beta-cobalt by DFT (r2SCAN) -> bulk modulus B 210 GPa [experiment: bulk modulus = 187 GPa (fcc)]
TaSi3C4 in P3m1 by PET-MAD-S 1.6 (machine-learned potential) -> bulk modulus B 210 GPa